[r²SCAN] CaSiN2 in I-42d, neutral missing calcium atom (v(Ca)), 64-atom cell: net spin moment of the cell = 2 μB, largest spin moment on one atom = 0.150 μB
[BEEF-vdW] KAg2FeV2O8 in P-3, neutral potassium-on-silver antisite (K(Ag)), 42-atom cell (remark: not the ground state): net spin moment of the cell = 15 μB, largest spin moment on one atom = 3.950 μB
[r²SCAN+rVV10] AgNCO in R-3, substitutional cobalt impurity at the silver site (Co(Ag)), 16.7% Co: net spin moment of the cell = 2 μB, largest spin moment on one atom = 1.864 μB
[HLE16] lead oxide Pb3O4 in Pbam, substitutional iridium impurity at the lead site (Ir(Pb)) (site 1 of 2), 1 in 12: net spin moment of the cell = 0.997 μB, largest spin moment on one atom = 0.620 μB
[r²SCAN] BaSrO2 in P-6m2, P substituting for O, 1 in 18: net spin moment of the cell = 0.999 μB, largest spin moment on one atom = 0.304 μB
[optPBE-vdW] Cd3B2O6 in P-1, neutral missing boron atom (v(B)) (site 1 of 2), 44-atom cell: net spin moment of the cell = 1.001 μB, largest spin moment on one atom = 0.355 μB
[r²SCAN] GdInO3 in P63cm, Ag substituting for In, 1 in 6: net spin moment of the cell = 42 μB, largest spin moment on one atom = 6.926 μB
[r²SCAN] HfGeO4 in C2/c, substitutional phosphorus impurity at the oxygen site (P(O)), 1 in 16: net spin moment of the cell = 1 μB, largest spin moment on one atom = 0.303 μB
[PBEsol] PbGeP2O8 in C2/c, neutral lead-on-phosphorus antisite (Pb(P)), 48-atom cell: net spin moment of the cell = 1 μB, largest spin moment on one atom = 0.309 μB
[PBEsol] Zr3SiO8 in I-42m, F substituting for O (4-fold site), 1 in 32 (remark: doubtful: the moment doesn't fit the electron count, so bands are partly filled on this k-mesh): net spin moment of the cell = 0.677 μB, largest spin moment on one atom = 0.144 μB
[LDA+U] Bi4Si3O12 in I-43d, substitutional copper impurity at the silicon site (Cu(Si)), 1 in 6 (remark: doubtful): net spin moment of the cell = 0.478 μB, largest spin moment on one atom = 0.050 μB
[PBEsol+D3] NaCl-type SrS, neutral hydrogen in an interstitial position (H(i)), 32-atom cell: net spin moment of the cell = 1 μB, largest spin moment on one atom = 0.318 μB
[PBEsol] In2Al2BAs5 in R3m, Hf substituting for In (site 2 of 2), 1 in 8 (remark: doubtful): net spin moment of the cell = 0.273 μB, largest spin moment on one atom = 0.097 μB
[PBEsol] strontium cobalt ruthenium oxide Sr3CoRuO6 in R-3c, substitutional niobium impurity at the ruthenium site (Nb(Ru)), 1 in 4: net spin moment of the cell = 17 μB, largest spin moment on one atom = 2.552 μB
[r²SCAN+D4] indium aluminum phosphide In4Al3P7 in R3m, substitutional oxygen impurity at the phosphorus site (O(P)) (site 4 of 7), 1 in 21 (remark: doubtful: the moment doesn't fit the electron count, so bands are partly filled on this k-mesh): net spin moment of the cell = 0.875 μB, largest spin moment on one atom = 0.054 μB
[r²SCAN] cubic perovskite SrSiO3, substitutional niobium impurity at the silicon site (Nb(Si)), 25% Nb: net spin moment of the cell = 1 μB, largest spin moment on one atom = 0.560 μB